Calculated properties

Ta4Sb (space group P4/nmm) by DFT (r2SCAN) => mean atomic volume 20.1 Å³ per atom
La3Y2Hf5N10 (space group C2/m) by DFT (r2SCAN) => ⟨γ⟩_Wulff 1.15 J/m^2, Wulff area fraction of the main facet family 65 %, flatness of the equilibrium crystal habit 1.07, elongation of the equilibrium crystal shape 1.04, ECS sphericity 0.80, formation energy of a 5 nm nanoparticle -1.691 eV/atom
OsAsP (space group Pmn21) by an optimally tuned hybrid (PBE-based, with a spin-orbit correction) => computed energy difference ΔEg between the smallest direct and fundamental band gaps using the optimally tuned (OT) hybrid 0.31 eV
TiGeTe (space group P4/nmm), (001) slab, slab: large by RPBE => RPBE adsorption energy of Cl 0.54 eV
gamma′-TaCo3 by DFT (r2SCAN) => formation energy -0.07 eV/atom
Ca8Hf3GeO16 (space group P21/m), (110) surface by DFT (r2SCAN) => surface energy 1.06 J/m^2
alpha-Ta2C (space group P-3m1), (0001) surface by DFT (r2SCAN) => workfunction 4.95 eV
1T'-TaTe2 by r2SCAN+rVV10 => bulk modulus B0 41 GPa
Na8TiAs4 (space group Fd-3m) by DFT (r2SCAN) => density 2.74 g/cc, signed distance to the hull of all other phases (positive above) -61 meV/atom, cohesive energy (E_coh) 2.59 eV/atom
Zr6Ni7Sn6 (space group P3m1) by DFT (r2SCAN) => density 7.97 g/cc, signed distance to the hull of all other phases (positive above) 33 meV/atom, cohesive energy (E_coh) 5.22 eV/atom, electronic DOS g(EF) 0.18 per eV per atom
MgNbO3 (space group P-1) by DFT (r2SCAN) => formation energy -2.86 eV/atom
Na2Si6O13 (space group Aea2) by DFT (r2SCAN) => formation energy -2.89 eV/atom